(110)-oriented HP3-SiS2 surface, film thickness 9.7 Å; HSEsol; calculated direct band gap 3.443 eV